Computed values

When an O interstitial (O(i)) in NiSi in Pnma, no. 62 (under 1 bar each of H2O and H2, if no compound forms) is calculated with PBEsol on rescaled r²SCAN geometries (remark: not checked against measurements), the base-10 logarithm of the solid solubility of oxygen at 100 °C in atoms per matrix atom is -36.5, the base-10 logarithm of the solid solubility of oxygen at 400 °C in atoms per matrix atom is -21.2 and the base-10 logarithm of the solid solubility of oxygen at 800 °C in atoms per matrix atom is -13.9.

When CH3NC(CH3)NC* on Co(0001) is calculated with optB88-vdW//rev-vdW-DF2 (remark: the same calculation in rev-vdW-DF2 missed its lab check), the ΔE_form with CH4, NH3 and H2 gases as the energy reference is 4.19 eV.

We ran r²SCAN on Al interstitial at the perfect screw dislocation in Si in Fd-3m, no. 227 (Burgers vector 1/2⟨110⟩, line along ⟨110⟩, core structure: glide set, reconstructed with a double period, one defect per 15.4 Å of line) (remark: this method missed its lab check) and found that its binding energy to the dislocation (positive = attractive) for a mid-gap Fermi level, charge state 0 at the core and +1 in the bulk is 1.34 eV and its defect–dislocation interaction energy at defect charge q = +1, with attraction counted as positive is 1.15 eV.

When P on Si's site next to interstitial O in 4H-SiC in P63mc (4H polytype, charge -1, Cs symmetry, local vibrational mode: the 2nd highest of 5, mostly of atoms other than the defect's O and P, in a phonon gap) is calculated with r²SCAN (remark: its lab check passed, but had no case like this), the harmonic ¹⁶O → ¹⁸O isotope shift for the defect O atom is -1.9 cm^-1 and the harmonic ν̃(¹³C) − ν̃(¹²C) with one nearby C substituted is -6.3 cm^-1.

We ran DD-r²SCAN on O-site F (FO) in hafnon (HfSiO4) (net spin 1 μB at charge 0 and 0 μB at charge -1) (remark: one charge is never the lowest (negative U); such values missed their lab check) and found that its vertical emission energy for radiative electron capture at charge state 0 is 0.86 eV, its optical ionization energy (vertical) for electron detrapping from charge -1 is 4.87 eV, its classical (Franck-Condon) emission energy for radiative hole capture at charge -1 is 3.72 eV and its vertical photoionisation energy for hole release from charge state 0 is 7.73 eV.

We ran RPBE//rev-vdW-DF2 on HfH(NH)F* → HfH(NH)* + F* on Hf/N-terminated HfN(100) (remark: this method puts whole depositions too far uphill) and found that its surface reaction energy ΔE, each adsorbate in its own cell is 0.53 eV.

When the aqueous cleavage of the Si-C bond of SiF3-CH2OH (a cluster model of a low-k film, as made or after a plasma) by F⁻ (3 further explicit waters, etchant at 1 mol/L, associative path) is calculated with PBE0-D3(BJ)/SMD//B3LYP-D4 (remark: this method missed its lab check), the ΔG of the reactant complex vs. separated reactants (25 °C) is 26.7 kJ/mol, the relative free energy ΔG of the adduct IM1 at 25 °C (separated reactants taken as zero) is -24.9 kJ/mol, the ΔG of TS2 vs. separated reactants (Si–O formation, 25 °C) is 2.5 kJ/mol, the Gibbs free energy change from the separated reactants to the second intermediate, an adduct, at 25 °C is -0.4 kJ/mol, the relative free energy of the third TS with respect to the separated reactants, Si-C scission and H transfer at 25 °C is 95.6 kJ/mol and the ΔG of the product complex vs. separated reactants (25 °C) is -128.4 kJ/mol.

When a Cl atom (bonded to Al of the surface; accepting 2 H bonds from O) of reacted SiCl4 (split into Cl3Si (on O) and Cl (on Al)) on α-Al2O3 with a hydroxylated (1-102) facet carrying terminal OH at 4.1 nm⁻² and bridged OH at 4.1 nm⁻² (coverage 0.82 per nm²) is calculated with PBEsol ΔSCF on r²SCAN+rVV10 geometries (remark: its lab check passed, but had no case like this; other products may be lower), the Cl 2p3/2 BE (vs. E_vac of the adsorbate-free surface, one-point calibration to experiment) is 203.94 eV.